HfPt₂Zn₃ (space group No. 191)
functional: r2SCAN
mean Bader charge (Hf): 1.73 e
mean Bader charge (Pt): -1.23 e
mean Bader charge (Zn): 0.24 e

ZrTi2Sb (space group Cmcm)
functional: r2SCAN
mean Bader charge (Zr): 1.19 e
mean Bader charge (Ti): 0.36 e
mean Bader charge (Sb): -1.92 e

C12H12N2S2 (space group P21/c)
functional: r2SCAN+rVV10
mean Bader charge (C): 0.12 e
mean Bader charge (H): 0.08 e
mean Bader charge (N): -1.29 e
mean Bader charge (S): 0.12 e

CeCo₂Si₂ (space group No. 139)
functional: r2SCAN
mean Bader charge (Ce): 1.53 e
mean Bader charge (Co): -0.56 e
mean Bader charge (Si): -0.20 e

La2MnIr4Si3 (space group P-4m2)
functional: r2SCAN
mean Bader charge (La): 1.61 e
mean Bader charge (Mn): 0.74 e
mean Bader charge (Ir): -1.56 e
mean Bader charge (Si): 0.76 e

NaSr₃Sb₂H (space group No. 71)
functional: r2SCAN+rVV10
mean Bader charge (Na): 0.80 e
mean Bader charge (Sr): 1.39 e
mean Bader charge (Sb): -2.08 e
mean Bader charge (H): -0.81 e

Zn2Ti3O8 (space group P63mc)
functional: r2SCAN
mean Bader charge (Zn): 1.40 e
mean Bader charge (Ti): 2.32 e
mean Bader charge (O): -1.22 e

CaGa (space group Cmcm)
functional: r2SCAN
mean Bader charge (Ca): 1.34 e
mean Bader charge (Ga): -1.34 e

C12H10Br4 (space group P-1)
functional: r2SCAN+rVV10
mean Bader charge (C): -0.01 e
mean Bader charge (H): 0.06 e
mean Bader charge (Br): -0.13 e

Y₂Rh₄IrB₄ (space group No. 69)
functional: r2SCAN
mean Bader charge (Y): 1.79 e
mean Bader charge (Rh): -0.55 e
mean Bader charge (Ir): -1.00 e
mean Bader charge (B): -0.10 e

Li4Al3Si3O12Cl (space group P-43n)
functional: r2SCAN
mean Bader charge (Li): 0.91 e
mean Bader charge (Al): 2.57 e
mean Bader charge (Si): 3.33 e
mean Bader charge (O): -1.70 e
mean Bader charge (Cl): -0.90 e

Pd₅AuZn₆ (space group No. 65)
functional: r2SCAN
mean Bader charge (Pd): -0.45 e
mean Bader charge (Au): -0.64 e
mean Bader charge (Zn): 0.48 e

US₂Cl₂ (space group No. 12)
functional: r2SCAN+rVV10
mean Bader charge (U): 2.21 e
mean Bader charge (S): -0.46 e
mean Bader charge (Cl): -0.65 e

NdCdPO (space group No. 166)
functional: r2SCAN
mean Bader charge (Nd): 2.07 e
mean Bader charge (Cd): 0.58 e
mean Bader charge (P): -1.23 e
mean Bader charge (O): -1.41 e

Ba₄ScNb₃O₁₂ (space group No. 229)
functional: r2SCAN
mean Bader charge (Ba): 1.57 e
mean Bader charge (Sc): 2.05 e
mean Bader charge (Nb): 2.61 e
mean Bader charge (O): -1.35 e

FeTiRuO₆ (space group No. 163)
functional: r2SCAN+U
mean Bader charge (Fe): 2.00 e
mean Bader charge (Ti): 2.37 e
mean Bader charge (Ru): 2.11 e
mean Bader charge (O): -1.08 e

ordered Hf₀.₅Zr₀.₅Ni₂ (space group No. 216)
functional: r2SCAN
mean Bader charge (Hf): 1.43 e
mean Bader charge (Zr): 1.46 e
mean Bader charge (Ni): -0.72 e

Mg₂Ag₃Zn₂ (space group No. 12)
functional: r2SCAN
mean Bader charge (Mg): 1.56 e
mean Bader charge (Ag): -0.79 e
mean Bader charge (Zn): -0.38 e

Ba₄FeTi₂O₁₀ (space group No. 64)
functional: r2SCAN+U
mean Bader charge (Ba): 1.60 e
mean Bader charge (Fe): 1.75 e
mean Bader charge (Ti): 2.31 e
mean Bader charge (O): -1.28 e

CaY₂Ru (space group No. 123)
functional: r2SCAN
mean Bader charge (Y): 0.79 e
mean Bader charge (Ru): -2.38 e

C₂₀H₁₄MnO₁₀ (space group No. 2)
functional: r2SCAN+rVV10
mean Bader charge (Mn): 1.61 e
mean Bader charge (H): 0.26 e
mean Bader charge (C): 0.37 e
mean Bader charge (O): -1.25 e

ZrNi₄Ru (space group No. 216)
functional: r2SCAN
mean Bader charge (Zr): 1.70 e
mean Bader charge (Ni): -0.31 e
mean Bader charge (Ru): -0.46 e

C₃H₈CuN₂O₄ (space group No. 14)
functional: r2SCAN+rVV10
mean Bader charge (N): -0.12 e
mean Bader charge (H): 0.13 e
mean Bader charge (Cu): 1.18 e
mean Bader charge (C): 0.29 e
mean Bader charge (O): -0.70 e

Sr₂Fe₄CP₃ (space group No. 38)
functional: r2SCAN
mean Bader charge (Sr): 1.42 e
mean Bader charge (Fe): 0.51 e
mean Bader charge (C): -1.36 e
mean Bader charge (P): -1.17 e